PET-MAD-S 1.6 (machine-learned potential) run on Cd3Zn2STe4 [Cm], (010)-plane biaxial strain: -1.2% finished: strain energy per atom = 1.997 meV per atom, average in-plane stress (tensile positive) = -0.900 GPa
rVV10 run on TaPtSe3Te [Cm], (100)-plane biaxial strain: -3.6% (remark: doubtful: the average over energy may be far from the value at the Fermi level itself, and can even change the other way) finished: density of states within about 0.2 eV of the Fermi energy = 0.594 states/eV per atom